First-principles data

Compound	Space group	Theory	Remark	Result
Pm-3n V3Sb(100) on P42/mnm SnO2(100)	-	r2SCAN+rVV10 with HSE06 band edges	this method failed a lab check: a barrier's change between two metals on one substrate	electron barrier -0.492 eV; hole barrier 3.35 eV
orthorhombic ZnAs(010) covered by monoclinic Cu2SiSe3(010)	-	r2SCAN+rVV10	-	work of separation 0.790 J/m²; shortest distance across 2.31 Å; interface dipole 0.294 eV
orthorhombic HfGeTe4(010) covered by cubic BeTe(110), fit 2	-	r2SCAN+rVV10	-	work of separation 0.139 J/m²; shortest distance across 3.70 Å; interface dipole -0.0712 eV
monoclinic La2SiO5(100) covered by cubic Cu(110)	-	r2SCAN+rVV10	-	shortest distance across 2.13 Å; interface dipole 2.45 eV
film of rhombohedral InF3(10-14) on tetragonal CuGaS2(110), fit 2	-	r2SCAN+rVV10 with HSE06 band edges	-	valence offset (film less substrate) -4.47 eV; conduction offset (film less substrate) -0.220 eV
NiAl(110) on Si-ended Ti3SiC2(0001) (312 MAX structure)	-	r2SCAN+rVV10	-	work of separation 3.07 J/m²; work of adhesion (at most twice the metal's surface energy) 3.07 J/m²; contact angle 57.6 degrees; spacing 1.88 Å
Au(111) on W2C(111) (ζ-Fe2N structure)	-	r2SCAN+rVV10	-	work of separation 2.89 J/m²; work of adhesion (at most twice the metal's surface energy) 2.45 J/m²; contact angle 0 degrees; spacing 1.76 Å
film of cubic ZnSe(110) on cubic SrTiO3(110)	-	r2SCAN+rVV10 with HSE06 band edges	-	valence offset (film less substrate) 2.57 eV; conduction offset (film less substrate) 1.58 eV
trigonal Cs3Rb(SeO3)2	P-3m1	r2SCAN+rVV10	-	density 4.40 g/cm³; energy above competing phases -5 meV/atom; cohesive energy 3.79 eV/atom
tetragonal SrTiN2(001) covered by cubic Si(100)	-	r2SCAN+rVV10	-	work of separation 2.68 J/m²; shortest distance across 1.79 Å; interface dipole 3.60 eV
Fm-3m Pt(100) on I-42d AgGaSe2(110)	-	r2SCAN+rVV10	-	shortest distance across 2.42 Å; interface dipole 1.07 eV
MoSSe on MoSeTe	-	r2SCAN+rVV10	-	binding energy 17.6 meV/Å²; spacing 3.77 Å; interface dipole 0.0724 eV
cubic CdTe(110) covered by orthorhombic InS(010)	-	r2SCAN+rVV10	-	work of separation 0.502 J/m²; shortest distance across 2.54 Å; interface dipole 1.10 eV
cubic CoBe3	Fm-3m	r2SCAN+rVV10	-	energy given off on taking up solid Mg 0.00 eV per Mg atom; mass that the first step takes up as Mg 0.0 %
P31c Ge3N4(10-10) on R-3m KLaTe2(10-14)	-	r2SCAN+rVV10	-	work of separation 1.38 J/m²; shortest distance across 2.21 Å; interface dipole 0.658 eV
Zr2ZnIn3	Cmmm	DFT-r2SCAN	-	net magnetic moment 0.00 μB per atom
cubic V(100) covered by orthorhombic HfSi2(021)	-	r2SCAN+rVV10	-	work of separation 4.05 J/m²; shortest distance across 2.34 Å; contact potential 1.06 eV
P21/m TaSe3(001) on Pnma SrCaSn(100)	-	r2SCAN+rVV10 with HSE06 band edges	this method failed a lab check: a barrier's change between two metals on one substrate	electron barrier 0.486 eV; hole barrier 0.133 eV
trigonal AlSiP	P3m1	DFT-r2SCAN	-	strain at the best match to 4H-SiC(0001) that keeps its symmetry 8.1 %; smallest cell that fits 4H-SiC(0001) within 2% 156 Å²; strain at the best simple match to 4H-SiC(0001) that keeps its symmetry 20.4 %; strain at the best simple match to 4H-SiC(0001) 20.4 %
single-layer PdS2 on a VS2 electrode	-	r2SCAN+rVV10 with HSE06 band edges	this method failed a lab check: a barrier's change between two contacts, against spectra	electron barrier 1.47 eV; hole barrier 0.766 eV
Zr3TaC4	Pm-3m	DFT-r2SCAN	-	net magnetic moment 0.00 μB per atom
monolayer GaTe on IrO2(110)	-	r2SCAN+rVV10 with HSE06 band edges	this method failed a lab check: a barrier's change between two contacts, against spectra	electron barrier 1.25 eV; hole barrier 0.869 eV
cubic Pt(110)/orthorhombic ScAlN2(110) [wurtzite (10-10)] interface	-	r2SCAN+rVV10 with HSE06 band edges	this method failed a lab check: a barrier's change between two metals on one substrate	electron barrier 2.65 eV; hole barrier 1.56 eV
cubic CsBr(110) covered by cubic Ag(110)	-	r2SCAN+rVV10	this method failed a lab check: work of separation	work of separation 0.435 J/m²